amorphous InGaZnO4 with 6.9 OH per nm², etch step *In + *OH + HBr(g) → *In-Br + H2O(g) (HBr turning OH into H2O, with its Br going to In), 1.16 nm² cell by rev-vdW-DF2//r²SCAN+rVV10 (remark: not checked against measurements; no saddle was found; one patch of a glass that a learned potential made; the barrier from the intact adsorbed state is unknown; the surface is metastable, as it has a lower form) -> overall energy barrier, desorption included (largest energy rise from any state to any later state) 0.36 eV
NH adspecies on the Si termination of Mo3Si(110) by r²SCAN+rVV10//rev-vdW-DF2 (remark: the same calculation in rev-vdW-DF2 missed its lab check) -> formation energy w.r.t. NH3(g) + H2(g) -0.28 eV
(101) facet of SiO2 (α-cristobalite) terminated by NH2 at an areal density of 4.9 nm⁻², band of the scissor of NH2 bonded to Si (3 modes per cell) at the reacting site before the step N-H* + Hf(NEtMe)4 → N-Hf(NEtMe)3* + HNEtMe, cell covering 1.6 square nanometres by r²SCAN+rVV10 (remark: such values missed their lab check in r2SCAN+rVV10; one of several forms of this termination) -> lowest harmonic normal-mode frequency within the band 1562 cm-1, highest harmonic frequency in the band 1597 cm-1
a free-standing (-101) film of 8 cation layers cut from monoclinic (P21/c) HfO2, 1×2 cell, bare by r²SCAN+rVV10 (remark: not checked against measurements) -> effective coordination number (ECoN) of cation layer 1, counted from the surface (average of the two surfaces) 5.0, effective coordination number (ECoN) of cation layer 2, counted from the surface (average of the two surfaces) 6.8, effective coordination number (ECoN) of cation layer 3, counted from the surface (average of the two surfaces) 6.7, effective coordination number (ECoN) of cation layer 4, counted from the surface (average of the two surfaces) 6.8
CHCCHCCCHCO adsorbed on Ru(10-11) by RPBE//rev-vdW-DF2 (remark: the same calculation in rev-vdW-DF2 missed its lab check) -> formation energy taking CH4(g), H2O(g) and H2(g) as reference states 8.94 eV
Si(001)-2×1 with adsorbed H on all spectator sites, band of the umbrella of SiH3 bonded to Ge (2 modes per cell) at the reacting site after the step Si2H6(g) → SiH3* + SiH3* (at the two atoms of one dimer (bare Ge and bare Ge)), cell covering 2.4 square nanometres by r²SCAN+rVV10 (remark: the product may have lower forms) -> intensity-weighted centroid of the harmonic frequencies 854 cm-1, harmonic frequency with H replaced by D 633 cm-1
cubic Mo (space group Im-3m, No. 229), freestanding [110]-oriented nanowire, 0.6 nm in diameter,, 8 atoms per unit cell by DFT (r2SCAN) (remark: magnetic here, unlike the bulk, perhaps spuriously; functionals differ widely on its moments; another spin state competes) -> smeared DOS at EF (Fermi level inside the gap) 0.475 states/(eV atom)